Relaxed structures from a DFT study of AlEt3 adsorbed on fluorinated rutile TiO2(110), with 5.2 terminal F and 5.2 bridging F per nm²

They can include metastable forms and reference structures, such as a clean host or a free molecule. Learned potentials proposed many of the starting structures, and made any amorphous part.

A slab (AlC6F12H27O72Ti36), relaxed in r2SCAN+rVV10 with the first 54 atoms held:
154
Lattice="10.9719 0 0 3.3121 10.4601 0 0 0 32" pbc="T T F"
H 0.694 0.504 5
H 3.074 2.247 5
H 5.455 3.991 5
H 7.835 5.734 5
H 10.216 7.477 5
H 12.597 9.221 5
H 6.2 1.511 5.433
O 2.484 1.582 5.391
O 4.865 3.325 5.391
H 8.581 3.255 5.433
H 10.962 4.998 5.433
O 7.245 5.068 5.391
H 2.371 6.741 5.433
O 9.626 6.812 5.391
H 4.751 8.485 5.433
O 12.007 8.555 5.391
H 7.132 10.228 5.433
O 3.415 10.299 5.391
O 6.676 0.872 6.001
O 9.057 2.615 6.001
O 11.438 4.358 6.001
O 2.846 6.102 6.001
O 5.227 7.845 6.001
O 7.608 9.588 6.001
Ti 0 0 7.27
Ti 5.486 0 7.27
O 9.032 0.152 7.27
O 4.321 1.591 7.27
Ti 2.381 1.743 7.27
Ti 7.867 1.743 7.27
O 11.413 1.895 7.27
O 6.701 3.335 7.27
Ti 4.761 3.487 7.27
Ti 10.247 3.487 7.27
O 2.821 3.639 7.27
O 9.082 5.078 7.27
Ti 1.656 5.23 7.27
Ti 7.142 5.23 7.27
O 5.202 5.382 7.27
O 11.463 6.821 7.27
Ti 4.037 6.973 7.27
Ti 9.523 6.973 7.27
O 7.583 7.125 7.27
O 2.871 8.565 7.27
Ti 6.417 8.717 7.27
Ti 11.903 8.717 7.27
O 9.963 8.869 7.27
O 5.252 10.308 7.27
O 6.676 0.872 8.538
O 9.057 2.615 8.538
O 11.438 4.358 8.538
O 2.846 6.102 8.538
O 5.227 7.845 8.538
O 7.608 9.588 8.538
O 2.396 1.729 9.296
O 4.786 3.48 9.297
O 7.169 5.225 9.308
O 9.542 6.963 9.322
O 11.923 8.707 9.321
O 3.325 10.445 9.307
Ti 3.59 2.606 10.418
O 8.621 0.721 10.549
Ti 1.121 0.798 10.532
Ti 6.689 0.865 10.479
O 4.752 1.013 10.547
O 11.007 2.461 10.538
Ti 9.07 2.604 10.479
O 2.419 4.199 10.534
Ti 11.451 4.345 10.476
Ti 6.059 4.415 10.533
O 4.796 5.946 10.537
Ti 2.863 6.091 10.476
O 7.175 7.696 10.55
Ti 5.242 7.835 10.479
Ti 10.732 7.836 10.533
O 9.552 9.441 10.548
Ti 7.619 9.579 10.478
O 7.135 2.752 10.552
O 9.521 4.491 10.563
O 11.903 6.231 10.56
O 3.309 7.977 10.562
O 5.688 9.725 10.552
Ti 8.393 6.123 10.665
Ti 13.07 9.548 10.665
O 2.406 1.746 11.834
O 4.765 3.473 11.839
O 0.02 0.002 11.852
O 7.147 5.221 11.854
O 9.54 6.97 11.864
O 11.915 8.71 11.864
O 6.691 0.867 12.534
O 9.074 2.599 12.536
O 11.458 4.335 12.527
O 2.876 6.083 12.529
O 5.248 7.828 12.536
O 7.621 9.582 12.533
Ti 2.384 1.726 13.634
Ti 4.786 3.487 13.638
Ti 7.894 1.718 13.732
Ti 10.247 3.492 13.724
Ti 1.667 5.226 13.7
Ti 4.043 6.983 13.726
Ti 6.445 8.691 13.727
Ti 8.821 10.442 13.713
O 9.035 0.172 13.848
O 9.109 5.034 13.834
O 11.502 6.782 13.822
O 7.576 7.138 13.847
O 2.917 8.534 13.835
O 9.96 8.885 13.842
O 5.294 10.29 13.842
O 4.347 1.568 13.866
O 11.435 1.914 13.857
O 6.715 3.297 13.851
O 2.828 3.641 13.861
O 5.189 5.374 13.863
Ti 0.03 0 13.985
Ti 7.144 5.21 13.989
Ti 9.542 6.963 13.954
Ti 11.918 8.704 13.955
F 6.677 0.867 15.066
F 9.076 2.606 15.061
F 11.462 4.354 15.055
F 2.858 6.083 15.059
F 5.243 7.835 15.061
F 7.621 9.596 15.065
F 9.557 6.94 15.721
F 11.934 8.687 15.722
F 0.039 0.001 15.753
F 2.474 1.742 15.802
F 4.723 3.396 15.832
F 7.147 5.208 15.756
H 2.444 3.887 16.703
Al 3.713 2.402 16.756
H 11.367 2.368 17.19
H 1.694 5.223 17.328
H 4.144 5.566 17.498
H 6.641 9.932 17.516
H 10.558 3.852 17.692
C 2.319 4.399 17.691
H 5.343 0.962 17.89
C 11.179 3.025 18.042
C 4.34 1.29 18.194
C 3.619 4.971 18.245
C 3.436 0.067 18.424
H 4.307 4.203 18.614
H 2.43 0.354 18.738
C 1.504 3.541 18.654
H 10.603 2.455 18.772
H 2.108 2.705 19.029
H 4.487 1.848 19.122
H 3.39 5.613 19.096
H 7.161 9.874 19.196
H 12.262 4.157 19.533

A slab (AlC6F12H27O72Ti36), relaxed in r2SCAN+rVV10 with the first 54 atoms held:
154
Lattice="10.9719 0 0 3.3121 10.4601 0 0 0 32" pbc="T T F"
H 0.694 0.504 5
H 3.074 2.247 5
H 5.455 3.991 5
H 7.835 5.734 5
H 10.216 7.477 5
H 12.597 9.221 5
H 6.2 1.511 5.433
O 2.484 1.582 5.391
O 4.865 3.325 5.391
H 8.581 3.255 5.433
H 10.962 4.998 5.433
O 7.245 5.068 5.391
H 2.371 6.741 5.433
O 9.626 6.812 5.391
H 4.751 8.485 5.433
O 12.007 8.555 5.391
H 7.132 10.228 5.433
O 3.415 10.299 5.391
O 6.676 0.872 6.001
O 9.057 2.615 6.001
O 11.438 4.358 6.001
O 2.846 6.102 6.001
O 5.227 7.845 6.001
O 7.608 9.588 6.001
Ti 0 0 7.27
Ti 5.486 0 7.27
O 9.032 0.152 7.27
O 4.321 1.591 7.27
Ti 2.381 1.743 7.27
Ti 7.867 1.743 7.27
O 11.413 1.895 7.27
O 6.701 3.335 7.27
Ti 4.761 3.487 7.27
Ti 10.247 3.487 7.27
O 2.821 3.639 7.27
O 9.082 5.078 7.27
Ti 1.656 5.23 7.27
Ti 7.142 5.23 7.27
O 5.202 5.382 7.27
O 11.463 6.821 7.27
Ti 4.037 6.973 7.27
Ti 9.523 6.973 7.27
O 7.583 7.125 7.27
O 2.871 8.565 7.27
Ti 6.417 8.717 7.27
Ti 11.903 8.717 7.27
O 9.963 8.869 7.27
O 5.252 10.308 7.27
O 6.676 0.872 8.538
O 9.057 2.615 8.538
O 11.438 4.358 8.538
O 2.846 6.102 8.538
O 5.227 7.845 8.538
O 7.608 9.588 8.538
O 2.403 1.724 9.303
O 4.789 3.472 9.303
O 7.168 5.216 9.306
O 9.547 6.957 9.315
O 11.929 8.701 9.316
O 3.334 10.444 9.307
Ti 3.595 2.601 10.441
O 8.626 0.719 10.541
Ti 1.128 0.803 10.532
Ti 6.694 0.857 10.48
O 11.008 2.458 10.53
Ti 9.068 2.606 10.479
O 2.421 4.197 10.511
Ti 11.459 4.336 10.472
Ti 6.053 4.41 10.533
O 4.799 5.945 10.53
Ti 2.87 6.082 10.472
O 7.176 7.691 10.54
Ti 5.241 7.839 10.479
Ti 10.739 7.828 10.527
O 9.556 9.437 10.536
Ti 7.626 9.572 10.481
O 4.755 1.009 10.559
O 7.134 2.748 10.559
O 9.528 4.489 10.569
O 11.907 6.226 10.569
O 3.31 7.97 10.569
O 5.692 9.726 10.56
Ti 8.392 6.119 10.661
Ti 13.075 9.549 10.663
O 7.152 5.217 11.846
O 3.337 10.456 11.847
O 2.397 1.78 11.861
O 4.737 3.487 11.857
O 9.541 6.97 11.855
O 11.917 8.707 11.855
O 6.709 0.849 12.524
O 9.087 2.585 12.528
O 11.506 4.302 12.531
O 2.891 6.029 12.529
O 5.26 7.818 12.528
O 7.631 9.557 12.524
Ti 2.384 1.649 13.669
Ti 7.913 1.687 13.718
Ti 4.872 3.46 13.667
Ti 10.26 3.465 13.727
Ti 12.606 5.274 13.689
Ti 4.066 6.963 13.724
Ti 6.469 8.665 13.72
Ti 8.817 10.448 13.721
O 9.046 0.157 13.838
O 4.354 1.549 13.794
O 6.739 3.283 13.826
O 9.132 5.024 13.808
O 11.507 6.772 13.806
O 7.585 7.121 13.837
O 2.923 8.511 13.805
O 9.971 8.876 13.83
O 5.309 10.272 13.84
O 11.434 1.891 13.853
O 5.211 5.364 13.856
Ti 9.537 6.968 13.947
Ti 11.92 8.709 13.95
Ti 7.179 5.205 13.987
Ti 3.339 10.428 13.985
O 2.834 3.652 14.152
F 6.697 0.858 15.04
F 9.082 2.594 15.044
F 2.86 6.109 15.05
F 5.25 7.819 15.044
F 7.64 9.561 15.037
F 11.448 4.349 15.054
F 7.182 5.188 15.741
F 9.563 6.935 15.706
F 11.945 8.669 15.707
F 3.346 10.417 15.74
F 2.465 1.781 15.774
F 4.748 3.368 15.757
Al 3.029 3.405 16.021
H 4.598 0.891 16.895
H 5.748 9.88 16.868
H 1.638 5.065 17.324
H 8.814 9.079 17.424
H 4.016 5.976 17.453
C 2.482 4.414 17.567
H 10.083 10.287 17.562
H 6.59 8.664 17.835
C 4.778 0.611 17.939
C 6.004 9.584 17.887
C 9.132 9.959 17.985
C 3.636 5.239 18.163
H 2.097 3.71 18.314
H 5.184 1.503 18.429
H 5.069 9.352 18.4
H 4.48 4.608 18.452
C 3.448 0.241 18.596
H 2.807 1.129 18.639
H 9.317 9.646 19.015
H 3.314 5.784 19.053
H 6.95 10.416 19.637

A slab (AlC6F12H27O72Ti36), relaxed in r2SCAN+rVV10 with the first 54 atoms held:
154
Lattice="10.9719 0 0 3.3121 10.4601 0 0 0 32" pbc="T T F"
H 0.694 0.504 5
H 3.074 2.247 5
H 5.455 3.991 5
H 7.835 5.734 5
H 10.216 7.477 5
H 12.597 9.221 5
H 6.2 1.511 5.433
O 2.484 1.582 5.391
O 4.865 3.325 5.391
H 8.581 3.255 5.433
H 10.962 4.998 5.433
O 7.245 5.068 5.391
H 2.371 6.741 5.433
O 9.626 6.812 5.391
H 4.751 8.485 5.433
O 12.007 8.555 5.391
H 7.132 10.228 5.433
O 3.415 10.299 5.391
O 6.676 0.872 6.001
O 9.057 2.615 6.001
O 11.438 4.358 6.001
O 2.846 6.102 6.001
O 5.227 7.845 6.001
O 7.608 9.588 6.001
Ti 0 0 7.27
Ti 5.486 0 7.27
O 9.032 0.152 7.27
O 4.321 1.591 7.27
Ti 2.381 1.743 7.27
Ti 7.867 1.743 7.27
O 11.413 1.895 7.27
O 6.701 3.335 7.27
Ti 4.761 3.487 7.27
Ti 10.247 3.487 7.27
O 2.821 3.639 7.27
O 9.082 5.078 7.27
Ti 1.656 5.23 7.27
Ti 7.142 5.23 7.27
O 5.202 5.382 7.27
O 11.463 6.821 7.27
Ti 4.037 6.973 7.27
Ti 9.523 6.973 7.27
O 7.583 7.125 7.27
O 2.871 8.565 7.27
Ti 6.417 8.717 7.27
Ti 11.903 8.717 7.27
O 9.963 8.869 7.27
O 5.252 10.308 7.27
O 6.676 0.872 8.538
O 9.057 2.615 8.538
O 11.438 4.358 8.538
O 2.846 6.102 8.538
O 5.227 7.845 8.538
O 7.608 9.588 8.538
O 2.402 1.735 9.298
O 4.781 3.474 9.295
O 7.164 5.222 9.303
O 9.543 6.962 9.297
O 11.926 8.71 9.303
O 3.333 10.448 9.292
O 8.623 0.723 10.538
Ti 1.152 0.82 10.522
Ti 6.693 0.853 10.477
O 4.759 1.004 10.546
O 11.007 2.464 10.536
Ti 3.615 2.624 10.492
Ti 9.063 2.609 10.479
O 2.411 4.204 10.537
Ti 11.454 4.338 10.48
O 4.792 5.95 10.536
Ti 2.852 6.095 10.478
O 11.902 6.23 10.55
O 7.173 7.697 10.538
Ti 5.242 7.825 10.477
O 9.553 9.44 10.537
Ti 7.612 9.585 10.475
O 5.69 9.721 10.546
O 7.141 2.746 10.552
Ti 5.982 4.357 10.641
O 9.523 4.487 10.551
Ti 8.34 6.085 10.551
Ti 10.704 7.815 10.587
O 3.31 7.974 10.552
Ti 13.063 9.543 10.605
O 0.018 0.003 11.831
O 2.405 1.728 11.848
O 4.771 3.482 11.833
O 7.159 5.222 11.842
O 9.541 6.967 11.835
O 11.918 8.707 11.844
O 6.697 0.86 12.523
O 9.082 2.6 12.528
O 11.457 4.346 12.529
O 2.864 6.08 12.527
O 5.243 7.827 12.519
O 7.628 9.576 12.519
Ti 2.419 1.708 13.688
Ti 7.916 1.695 13.71
Ti 10.293 3.44 13.719
Ti 1.687 5.195 13.717
Ti 4.085 6.912 13.71
Ti 6.462 8.663 13.695
Ti 8.85 10.406 13.701
O 9.03 0.163 13.799
O 4.361 1.561 13.807
O 11.434 1.918 13.811
O 6.735 3.298 13.819
O 2.809 3.635 13.822
O 9.116 5.041 13.817
O 5.204 5.398 13.798
O 11.502 6.786 13.818
O 7.58 7.137 13.796
O 2.907 8.533 13.817
O 9.966 8.886 13.799
O 5.285 10.268 13.796
Ti 4.792 3.438 13.904
Ti 7.182 5.183 13.936
Ti 9.556 6.932 13.905
Ti 11.947 8.681 13.938
Ti 3.36 10.414 13.89
F 6.694 0.855 15.033
F 9.08 2.596 15.036
F 11.451 4.35 15.04
F 2.868 6.092 15.033
F 5.248 7.835 15.028
F 7.614 9.585 15.027
F 10.977 0.04 15.664
F 2.463 1.621 15.711
F 4.754 3.513 15.676
F 7.143 5.241 15.693
F 9.52 6.998 15.668
F 11.905 8.731 15.697
H 5.033 1.519 16.767
H 2.465 4.377 16.914
H 5.263 9.463 16.87
H 8.461 9.481 17.348
Al 2.683 1.337 17.457
C 4.716 1.11 17.731
C 5.375 9.876 17.876
H 11.705 2.845 17.998
C 2.417 4.205 17.991
H 10.971 0.059 18.119
C 8.684 10.266 18.073
H 9.778 10.374 18.077
C 1.785 2.841 18.315
H 3.444 4.274 18.358
H 1.858 5.038 18.426
H 6.178 9.366 18.405
H 4.833 1.875 18.509
C 4.081 9.956 18.647
H 3.678 8.942 18.794
H 8.4 9.908 19.064
H 1.751 2.697 19.403
H 4.215 10.39 19.639

A slab (AlC6F12H27O72Ti36), relaxed in r2SCAN+rVV10 with the first 54 atoms held:
154
Lattice="10.9719 0 0 3.3121 10.4601 0 0 0 32" pbc="T T F"
H 0.694 0.504 5
H 3.074 2.247 5
H 5.455 3.991 5
H 7.835 5.734 5
H 10.216 7.477 5
H 12.597 9.221 5
H 6.2 1.511 5.433
O 2.484 1.582 5.391
O 4.865 3.325 5.391
H 8.581 3.255 5.433
H 10.962 4.998 5.433
O 7.245 5.068 5.391
H 2.371 6.741 5.433
O 9.626 6.812 5.391
H 4.751 8.485 5.433
O 12.007 8.555 5.391
H 7.132 10.228 5.433
O 3.415 10.299 5.391
O 6.676 0.872 6.001
O 9.057 2.615 6.001
O 11.438 4.358 6.001
O 2.846 6.102 6.001
O 5.227 7.845 6.001
O 7.608 9.588 6.001
Ti 0 0 7.27
Ti 5.486 0 7.27
O 9.032 0.152 7.27
O 4.321 1.591 7.27
Ti 2.381 1.743 7.27
Ti 7.867 1.743 7.27
O 11.413 1.895 7.27
O 6.701 3.335 7.27
Ti 4.761 3.487 7.27
Ti 10.247 3.487 7.27
O 2.821 3.639 7.27
O 9.082 5.078 7.27
Ti 1.656 5.23 7.27
Ti 7.142 5.23 7.27
O 5.202 5.382 7.27
O 11.463 6.821 7.27
Ti 4.037 6.973 7.27
Ti 9.523 6.973 7.27
O 7.583 7.125 7.27
O 2.871 8.565 7.27
Ti 6.417 8.717 7.27
Ti 11.903 8.717 7.27
O 9.963 8.869 7.27
O 5.252 10.308 7.27
O 6.676 0.872 8.538
O 9.057 2.615 8.538
O 11.438 4.358 8.538
O 2.846 6.102 8.538
O 5.227 7.845 8.538
O 7.608 9.588 8.538
O 2.402 1.735 9.288
O 4.784 3.479 9.287
O 7.165 5.223 9.285
O 9.544 6.965 9.288
O 11.925 8.71 9.288
O 3.335 10.453 9.287
O 8.619 0.723 10.537
Ti 6.68 0.856 10.487
O 4.759 0.999 10.542
O 11.001 2.467 10.535
Ti 9.061 2.6 10.487
O 7.14 2.742 10.546
O 2.409 4.21 10.535
Ti 11.442 4.343 10.488
O 9.521 4.487 10.545
O 4.789 5.953 10.534
Ti 2.85 6.086 10.488
O 11.902 6.23 10.544
O 7.169 7.697 10.538
Ti 5.229 7.829 10.482
O 3.309 7.973 10.543
O 9.55 9.44 10.533
Ti 7.613 9.575 10.484
O 5.691 9.716 10.547
Ti 1.161 0.829 10.567
Ti 3.542 2.572 10.577
Ti 5.918 4.312 10.575
Ti 8.303 6.06 10.561
Ti 10.687 7.804 10.577
Ti 13.062 9.544 10.576
O 2.401 1.733 11.83
O 4.777 3.477 11.829
O 7.159 5.219 11.824
O 9.54 6.968 11.829
O 11.921 8.705 11.83
O 3.329 10.451 11.828
O 6.685 0.855 12.524
O 9.076 2.604 12.52
O 11.458 4.349 12.523
O 2.862 6.091 12.527
O 5.231 7.829 12.518
O 7.631 9.585 12.523
Ti 7.93 1.669 13.702
Ti 10.311 3.41 13.71
Ti 1.716 5.154 13.711
Ti 4.095 6.894 13.717
Ti 6.477 8.638 13.674
Ti 8.863 10.39 13.721
O 9.026 0.164 13.771
O 4.358 1.552 13.825
O 11.414 1.914 13.771
O 6.735 3.294 13.799
O 2.822 3.655 13.783
O 9.123 5.043 13.8
O 5.2 5.397 13.78
O 11.497 6.785 13.816
O 7.578 7.138 13.762
O 2.908 8.527 13.818
O 9.962 8.887 13.787
O 5.288 10.269 13.81
Ti 2.431 1.681 13.895
Ti 4.815 3.423 13.91
Ti 7.198 5.163 13.874
Ti 9.576 6.909 13.884
Ti 11.954 8.656 13.911
Ti 3.364 10.395 13.886
F 6.707 0.857 15.024
F 9.076 2.599 15.02
F 11.456 4.342 15.025
F 2.868 6.086 15.032
F 5.265 7.824 15.024
F 7.613 9.545 15.034
F 10.943 0.059 15.644
F 7.148 5.249 15.638
F 2.367 1.772 15.657
F 4.76 3.527 15.667
F 9.482 7.021 15.651
F 11.894 8.748 15.669
H 5.479 10.023 16.832
H 4.642 1.092 16.921
H 9.497 9.468 17.102
H 4.091 7.955 17.385
H 5.567 5.953 17.522
H 8.087 6.396 17.621
H 6.189 1.449 17.674
C 5.271 0.865 17.785
C 5.484 9.568 17.831
C 8.861 9.821 17.924
Al 7.261 8.698 17.981
H 3.325 9.417 17.979
C 4.21 8.782 18.088
C 7.394 6.761 18.387
C 6.136 5.911 18.452
H 5.579 10.414 18.527
H 6.379 4.855 18.614
H 4.743 1.257 18.658
H 9.463 9.632 18.823
H 4.186 8.36 19.094
H 5.474 6.22 19.262
H 7.945 6.741 19.338

A slab (AlC6F12H27O72Ti36), relaxed in r2SCAN+rVV10 with the first 54 atoms held:
154
Lattice="10.9719 0 0 3.3121 10.4601 0 0 0 32" pbc="T T F"
H 0.694 0.504 5
H 3.074 2.247 5
H 5.455 3.991 5
H 7.835 5.734 5
H 10.216 7.477 5
H 12.597 9.221 5
H 6.2 1.511 5.433
O 2.484 1.582 5.391
O 4.865 3.325 5.391
H 8.581 3.255 5.433
H 10.962 4.998 5.433
O 7.245 5.068 5.391
H 2.371 6.741 5.433
O 9.626 6.812 5.391
H 4.751 8.485 5.433
O 12.007 8.555 5.391
H 7.132 10.228 5.433
O 3.415 10.299 5.391
O 6.676 0.872 6.001
O 9.057 2.615 6.001
O 11.438 4.358 6.001
O 2.846 6.102 6.001
O 5.227 7.845 6.001
O 7.608 9.588 6.001
Ti 0 0 7.27
Ti 5.486 0 7.27
O 9.032 0.152 7.27
O 4.321 1.591 7.27
Ti 2.381 1.743 7.27
Ti 7.867 1.743 7.27
O 11.413 1.895 7.27
O 6.701 3.335 7.27
Ti 4.761 3.487 7.27
Ti 10.247 3.487 7.27
O 2.821 3.639 7.27
O 9.082 5.078 7.27
Ti 1.656 5.23 7.27
Ti 7.142 5.23 7.27
O 5.202 5.382 7.27
O 11.463 6.821 7.27
Ti 4.037 6.973 7.27
Ti 9.523 6.973 7.27
O 7.583 7.125 7.27
O 2.871 8.565 7.27
Ti 6.417 8.717 7.27
Ti 11.903 8.717 7.27
O 9.963 8.869 7.27
O 5.252 10.308 7.27
O 6.676 0.872 8.538
O 9.057 2.615 8.538
O 11.438 4.358 8.538
O 2.846 6.102 8.538
O 5.227 7.845 8.538
O 7.608 9.588 8.538
O 2.395 1.731 9.299
O 4.785 3.48 9.298
O 7.167 5.227 9.308
O 9.541 6.965 9.321
O 11.922 8.709 9.321
O 3.325 10.447 9.309
Ti 3.589 2.607 10.423
Ti 1.121 0.8 10.535
Ti 6.689 0.867 10.475
O 4.752 1.014 10.546
O 11.007 2.462 10.541
Ti 9.07 2.607 10.479
O 7.135 2.753 10.549
O 2.417 4.2 10.537
Ti 11.451 4.347 10.478
Ti 6.056 4.415 10.532
O 4.795 5.948 10.54
Ti 2.861 6.092 10.477
Ti 5.239 7.837 10.478
Ti 10.731 7.838 10.533
O 9.551 9.442 10.549
Ti 7.618 9.581 10.475
O 5.686 9.727 10.547
O 8.622 0.723 10.55
O 9.52 4.493 10.559
O 11.902 6.233 10.558
O 7.173 7.696 10.551
O 3.307 7.977 10.56
Ti 8.392 6.125 10.663
Ti 13.07 9.551 10.664
O 2.407 1.744 11.842
O 4.764 3.477 11.839
O 0.022 0 11.854
O 7.151 5.216 11.854
O 9.54 6.968 11.863
O 11.915 8.71 11.863
O 6.691 0.875 12.526
O 9.072 2.61 12.537
O 11.454 4.342 12.532
O 2.867 6.085 12.531
O 5.238 7.84 12.533
O 7.61 9.586 12.525
Ti 2.393 1.721 13.645
Ti 4.786 3.489 13.64
Ti 7.9 1.718 13.722
Ti 10.253 3.493 13.733
Ti 1.665 5.227 13.71
Ti 4.04 6.981 13.725
Ti 6.441 8.686 13.724
Ti 8.819 10.442 13.693
O 9.036 0.179 13.835
O 9.111 5.04 13.846
O 5.193 5.386 13.843
O 11.498 6.788 13.839
O 7.57 7.14 13.835
O 2.908 8.535 13.844
O 9.955 8.889 13.819
O 4.354 1.576 13.855
O 11.435 1.916 13.859
O 6.707 3.297 13.868
O 2.82 3.641 13.868
O 5.293 10.294 13.855
Ti 0.03 0.003 13.989
Ti 7.143 5.213 13.983
Ti 9.541 6.966 13.953
Ti 11.916 8.709 13.952
F 7.625 9.596 15.05
F 6.682 0.849 15.054
F 9.072 2.604 15.061
F 11.466 4.349 15.066
F 2.861 6.079 15.059
F 5.242 7.837 15.057
F 9.524 6.989 15.721
F 11.896 8.735 15.721
F 0.02 0.003 15.754
F 2.503 1.769 15.831
F 4.653 3.514 15.82
F 7.139 5.222 15.752
H 4.906 1.355 16.66
Al 3.43 2.828 16.78
H 7.051 2.812 16.802
H 3.091 5.881 17.492
H 7.959 9.516 17.504
H 9.632 10.057 17.478
H 7.685 1.46 17.747
C 4.893 1.204 17.758
C 7.147 2.407 17.809
H 1.515 3.941 17.852
C 8.663 10.215 17.949
H 3.858 1.248 18.158
C 2.566 3.865 18.156
H 7.758 3.106 18.38
C 3.141 5.27 18.394
C 5.779 2.245 18.456
H 5.285 3.226 18.479
H 4.188 5.24 18.705
H 8.751 9.999 19.015
H 2.551 3.295 19.092
H 2.584 5.794 19.174
H 5.871 1.946 19.504

A slab (AlC6F12H27O72Ti36), relaxed in r2SCAN+rVV10 with the first 54 atoms held:
154
Lattice="10.9719 0 0 3.3121 10.4601 0 0 0 32" pbc="T T F"
H 0.694 0.504 5
H 3.074 2.247 5
H 5.455 3.991 5
H 7.835 5.734 5
H 10.216 7.477 5
H 12.597 9.221 5
H 6.2 1.511 5.433
O 2.484 1.582 5.391
O 4.865 3.325 5.391
H 8.581 3.255 5.433
H 10.962 4.998 5.433
O 7.245 5.068 5.391
H 2.371 6.741 5.433
O 9.626 6.812 5.391
H 4.751 8.485 5.433
O 12.007 8.555 5.391
H 7.132 10.228 5.433
O 3.415 10.299 5.391
O 6.676 0.872 6.001
O 9.057 2.615 6.001
O 11.438 4.358 6.001
O 2.846 6.102 6.001
O 5.227 7.845 6.001
O 7.608 9.588 6.001
Ti 0 0 7.27
Ti 5.486 0 7.27
O 9.032 0.152 7.27
O 4.321 1.591 7.27
Ti 2.381 1.743 7.27
Ti 7.867 1.743 7.27
O 11.413 1.895 7.27
O 6.701 3.335 7.27
Ti 4.761 3.487 7.27
Ti 10.247 3.487 7.27
O 2.821 3.639 7.27
O 9.082 5.078 7.27
Ti 1.656 5.23 7.27
Ti 7.142 5.23 7.27
O 5.202 5.382 7.27
O 11.463 6.821 7.27
Ti 4.037 6.973 7.27
Ti 9.523 6.973 7.27
O 7.583 7.125 7.27
O 2.871 8.565 7.27
Ti 6.417 8.717 7.27
Ti 11.903 8.717 7.27
O 9.963 8.869 7.27
O 5.252 10.308 7.27
O 6.676 0.872 8.538
O 9.057 2.615 8.538
O 11.438 4.358 8.538
O 2.846 6.102 8.538
O 5.227 7.845 8.538
O 7.608 9.588 8.538
O 2.4 1.731 9.296
O 4.784 3.478 9.291
O 7.162 5.219 9.304
O 9.545 6.964 9.297
O 11.923 8.706 9.305
O 3.333 10.45 9.294
O 8.623 0.723 10.537
Ti 1.183 0.843 10.487
Ti 6.697 0.856 10.477
O 4.758 1.004 10.548
O 11.006 2.465 10.535
Ti 3.65 2.65 10.518
Ti 9.067 2.612 10.478
O 2.414 4.207 10.533
Ti 11.461 4.34 10.477
O 4.793 5.953 10.538
Ti 2.857 6.1 10.479
O 7.173 7.698 10.537
Ti 5.248 7.828 10.478
O 9.554 9.441 10.537
Ti 7.618 9.587 10.479
O 5.692 9.723 10.549
O 7.141 2.746 10.551
Ti 6.015 4.383 10.616
O 9.524 4.489 10.551
Ti 8.375 6.109 10.576
O 11.904 6.232 10.551
Ti 10.738 7.841 10.561
O 3.311 7.977 10.55
Ti 13.095 9.567 10.636
O 2.39 1.744 11.839
O 4.771 3.477 11.83
O 7.159 5.227 11.845
O 9.538 6.97 11.834
O 11.918 8.714 11.845
O 3.332 10.457 11.835
O 6.695 0.859 12.525
O 9.073 2.6 12.523
O 11.458 4.348 12.523
O 2.865 6.09 12.527
O 5.242 7.831 12.525
O 7.629 9.574 12.523
Ti 5.482 0.017 13.708
Ti 2.38 1.763 13.672
Ti 7.85 1.775 13.712
Ti 10.232 3.522 13.701
Ti 12.614 5.263 13.713
Ti 4.027 6.999 13.713
Ti 6.408 8.74 13.708
O 9.04 0.167 13.832
O 4.345 1.552 13.798
O 11.416 1.909 13.812
O 6.734 3.298 13.8
O 2.82 3.646 13.811
O 9.115 5.042 13.794
O 5.2 5.392 13.825
O 11.503 6.79 13.801
O 7.579 7.137 13.816
O 2.907 8.53 13.806
O 9.967 8.887 13.819
O 5.298 10.281 13.789
Ti 10.971 0.027 13.892
Ti 4.748 3.501 13.916
Ti 7.133 5.252 13.936
Ti 9.516 6.996 13.903
Ti 11.905 8.739 13.944
F 6.686 0.866 15.034
F 9.07 2.612 15.03
F 11.455 4.344 15.034
F 2.862 6.085 15.037
F 5.243 7.841 15.032
F 7.623 9.577 15.029
F 2.389 1.734 15.693
F 4.784 3.438 15.685
F 7.178 5.193 15.693
F 9.557 6.94 15.665
F 11.938 8.69 15.702
F 3.403 10.437 15.679
H 10.656 2.225 16.748
H 5.64 9.443 17.094
Al 1.975 1.462 17.392
H 8.005 10.441 17.406
C 11.097 2.23 17.747
H 2.83 3.879 17.845
C 5.891 10.133 17.908
H 4.056 2.577 18.051
H 11.157 3.255 18.111
C 7.393 10.044 18.22
H 10.322 0.276 18.301
C 3.069 2.945 18.352
H 7.723 9.015 18.388
C 10.389 1.29 18.7
H 5.316 9.773 18.77
H 9.362 1.633 18.883
H 4.339 0.155 19.116
H 10.877 1.241 19.678
C 2.819 2.94 19.83
H 1.811 3.28 20.078
H 2.968 1.952 20.275
H 3.515 3.62 20.342
